Simulation summary

amorphous Hf2Si2O5N2, reaction Si-N + HF → Si-F + H-N of one molecule with one Si-N bond, at one 1.78 Å bond picked for a low transition state and for a low product, with the attacked Si bonded to 3 O and 1 N, and the leaving N to 3 Si at angles of 116° and 120° to the bond
functional: PBE0-D3(BJ) on r2SCAN+rVV10 geometries
remark: a learned potential made the glass; the molecule splits at another bond first
calculated cell bandgap at the Γ point after the reaction: 4.93 eV

amorphous Na2Si2O5, reaction Si-O + H2O → Si-OH + H-O of one molecule with one Si-O bond, at one 1.58 Å bond picked as typical, with the attacked Si bonded to 4 O, and the leaving O to 1 Si and 3 Na at angles of 92°, 108° and 132° to the bond
functional: PBE0-D3(BJ) on r2SCAN+rVV10 geometries
remark: a learned potential made the glass; the attacked bond doesn't fully break
calculated Γ-point band gap of the cell at the transition state: 6.11 eV
calculated cell bandgap at the Γ point after the reaction: 6.10 eV

hydrogenated amorphous silicon-carbon alloy (a-SiC:H) with 42 at.% H (model composition Si40C44H60), reaction Si-H + H2O → Si-OH + H2 of one molecule with one Si-H bond, one typical 1.48 Å bond, first coordination shell of the target Si: 1 × H at 1.48 Å and 3 × C at 1.85, 1.87, 1.89 Å, leaving H 1-fold coordinated by Si
functional: r2SCAN+rVV10
remark: the glass is a bond-switching model
calculated Eg (Γ point, unreacted cell without the molecule): 3.16 eV
calculated reactant-state energy gap of the cell at the Gamma point (molecule alongside): 3.15 eV
calculated Γ-point band gap of the cell at the transition state: 3.19 eV
calculated cell bandgap at the Γ point after the reaction: 3.19 eV

hydrogenated amorphous silicon carbonitride (SiCN:H) with 39% H (modelled as Si36N22C28H54), reaction Si-C + HBr → Si-Br + H-C of one molecule with one Si-C bond, at one 1.89 Å bond picked for a low transition state, with the attacked Si bonded to 1 H, 2 N and 1 C, and the leaving C to 1 H and 3 Si at angles of 99°, 112° and 124° to the bond
functional: r2SCAN+rVV10
remark: the glass is a bond-switching model; the highest of 2 saddles
calculated Γ-point band gap of the cell at the transition state: 4.09 eV

amorphous Si44N62H26 (a model of SiN:H at 20 at.% H concentration), reaction Si-H + NH3 → Si-NH2 + H2 of one molecule with one Si-H bond, one typical 1.48 Å bond, first coordination shell of the target Si: 1 × H at 1.48 Å and 3 × N at 1.71, 1.75, 1.75 Å, leaving H 1-fold coordinated by Si
functional: r2SCAN+rVV10
remark: the glass is a bond-switching model; the highest of 2 saddles
calculated Γ-point band gap of the cell at the transition state: 3.61 eV

borophosphosilicate glass (Si28B6P4O75, B:P:Si = 3:2:14), reaction B-O + H2O → B-OH + H-O of one molecule with one B-O bond, single representative site, bond length 1.35 Å, bond angle 142° at the leaving O, nearest neighbors 3 O for the attacked B and 1 B and 1 Si for the leaving O
functional: PBE0-D3(BJ) on r2SCAN+rVV10 geometries
remark: the glass is a bond-switching model
calculated Eg (Γ point, unreacted cell without the molecule): 7.81 eV
calculated reactant-state energy gap of the cell at the Gamma point (molecule alongside): 7.69 eV
calculated Γ-point band gap of the cell at the transition state: 7.60 eV
calculated cell bandgap at the Γ point after the reaction: 7.70 eV

amorphous GeS2, reaction Ge-S + H2O → Ge-OH + H-S of one molecule with one Ge-S bond, at one 2.26 Å bond picked as typical, with the attacked Ge bonded to 4 S, and the leaving S to 2 Ge at an angle of 82° to the bond
functional: PBE0-D3(BJ) on r2SCAN+rVV10 geometries
remark: a learned potential made the glass
calculated Eg (Γ point, unreacted cell without the molecule): 3.29 eV
calculated reactant-state energy gap of the cell at the Gamma point (molecule alongside): 3.29 eV
calculated Γ-point band gap of the cell at the transition state: 3.32 eV
calculated cell bandgap at the Γ point after the reaction: 3.29 eV

InGaZnO4 glass, reaction Zn-O + HF → Zn-F + H-O of one molecule with one Zn-O bond, at one 1.99 Å bond picked for a low product, with the attacked Zn bonded to 4 O, and the leaving O to 1 Ga, 1 Zn and 1 In at angles of 100° and 116° to the bond
functional: r2SCAN+rVV10
remark: a learned potential made the glass
calculated Eg (Γ point, unreacted cell without the molecule): 1.49 eV

low-k organosilicate glass (SiCOH) with a 2:3 CH3:Si ratio (Si27C18O45H54 supercell), reaction Si-CH3 + CH3OH → Si-OCH3 + CH4 of one molecule with one Si-CH3 bond, representative scissile bond of 1.83 Å, attacked Si center bearing 3 O and 1 C, departing C bearing 3 H and 1 Si, angled 108°, 111° and 113° from that bond
functional: PBE0-D3(BJ) on r2SCAN+rVV10 geometries
remark: the glass is a bond-switching model
calculated Eg (Γ point, unreacted cell without the molecule): 7.97 eV
calculated reactant-state energy gap of the cell at the Gamma point (molecule alongside): 7.30 eV
calculated Γ-point band gap of the cell at the transition state: 7.44 eV
calculated cell bandgap at the Γ point after the reaction: 7.96 eV

Si3N4 glass, reaction Si-N + HF → Si-F + H-N of one molecule with one Si-N bond, one scissile bond of 1.66 Å selected for a low-lying transition state, with 4 N around the target Si and 3 Si around the leaving N, whose other bonds are at 113° and 121° to it
functional: PBE0-D3(BJ) on r2SCAN+rVV10 geometries
remark: a learned potential made the glass
calculated Eg (Γ point, unreacted cell without the molecule): 5.17 eV
calculated reactant-state energy gap of the cell at the Gamma point (molecule alongside): 5.26 eV

Y2Si2O7 glass, reaction Si-O + H2O → Si-OH + H-O of one molecule with one Si-O bond, reaction at Si in 4-fold O coordination, cleaving a representative 1.66 Å bond to O that is linked to 1 Si and 2 Y at 99° and 126° to the cleaved bond
functional: r2SCAN+rVV10
remark: a learned potential made the glass; a higher saddle may lie on the way
calculated Γ-point band gap of the cell at the transition state: 4.67 eV

phosphosilicate glass (PSG) with P:Si = 1:8 (Si32P4O74 model), reaction Si-O + HCl → Si-Cl + H-O of one molecule with one Si-O bond, one bond selected for low E_product, r = 1.63 Å, θ(Si–O–Si) = 137°, nearest neighbors of attacked Si: 4 O, of leaving O: 2 Si
functional: PBE0-D3(BJ) on r2SCAN+rVV10 geometries
remark: the glass is a bond-switching model
calculated Eg (Γ point, unreacted cell without the molecule): 7.93 eV
calculated Γ-point band gap of the cell at the transition state: 6.67 eV
calculated cell bandgap at the Γ point after the reaction: 7.98 eV